Simulation summary

crystal; system; theory; isotropic ¹³C hyperfine coupling a [MHz]; axial ¹³C hyperfine coupling b (A∥ = a + 2b) [MHz]; net spin on the atom (in its Voronoi cell) [electrons]
4H-SiC; carbon on the silicon site adjacent to a missing silicon atom (C_Si–v_Si), 4H polytype, charge -2, spin 1, on the hexagonal site of Si and the quasi-cubic site of Si, about C1 symmetry, nucleus: C with 3 Si at 1.80 to 1.81 Å, 3.39 Å from the atom with the most spin; PBEsol on HSE06 geometries; 31.9; 15.2; 0.352